{"formula": "bare α-Al2O3(0001)", "case": "surface Al atom (bonded to 3 O, and to O of the adsorbate; 0.3 Å above the adsorbate-free surface's top heavy atom) beside reacted hexafluoroacetylacetone (enol) (split into C5HF6O2 (on Al) and H (on O)), coverage 0.73 per nm²", "xc": "PBEsol ΔSCF on r2SCAN+rVV10 geometries", "remark": "its lab check passed, but had no case like this; its calibration, in a metal, may not carry over; other products may be lower", "binding energy Eb of the aluminum 2p3/2 level with respect to the vacuum level of the surface without adsorbates (calibrated to one measured line) [eV]": 78.79}